Computed values

compound	space group	functional	average interband ε₂ between 800 and 2500 nm
La6RuRh2Pd	R3	r²SCAN	31
C₃Nb₅Sc	C2/m	r²SCAN	34
Ir₃Mg₂Si	Cmmm	r²SCAN	18
IrMoZn₂	P4mm	r²SCAN	14